Computed values

Q: What does r2SCAN give for KLi6BiO6 [R-3m]?
A: The bulk modulus B0 is 90 GPa.

Task: estimate the r2SCAN+rVV10 result for BaY2S4 [Cmcm].
Answer: bulk modulus B0 67 GPa

Task: estimate the r2SCAN result for YPd4Al [Cmmm].
Answer: bulk modulus B0 143 GPa

Q: What does r2SCAN+U give for Mg2NiO3 [P-3m1]?
A: The bulk modulus B0 is 181 GPa.

Task: estimate the r2SCAN+rVV10 result for Zn5Te4Se [P3m1].
Answer: bulk modulus B0 54 GPa

Q: What does r2SCAN give for CaPd2GaGe [P4/nmm]?
A: The bulk modulus B0 is 97 GPa.

Task: estimate the r2SCAN result for tristrontium magnesium disilicate [P-3m1].
Answer: bulk modulus B0 111 GPa

Task: estimate the r2SCAN result for Sr5Cu2Zn [I4/mcm].
Answer: bulk modulus B0 23 GPa

Q: What does r2SCAN give for Y4Co7Si6 [Im-3m]?
A: The bulk modulus B0 is 122 GPa.

Task: estimate the r2SCAN result for WCoP2 [P63/mmc].
Answer: bulk modulus B0 229 GPa

Task: estimate the r2SCAN result for MgNi2Ge [P63/mmc].
Answer: bulk modulus B0 106 GPa

Task: estimate the r2SCAN result for PtCu [P4/mmm].
Answer: bulk modulus B0 215 GPa

Task: estimate the r2SCAN result for La2CuAg3 [Pmm2].
Answer: bulk modulus B0 63 GPa

Task: estimate the r2SCAN+rVV10 result for CaLaCuTeS2 [Cmcm].
Answer: bulk modulus B0 43 GPa

Q: What does r2SCAN give for Y3PdAg2 [P4/mmm]?
A: The bulk modulus B0 is 79 GPa.

Task: estimate the r2SCAN result for garnet-type calcium scandium germanate.
Answer: bulk modulus B0 131 GPa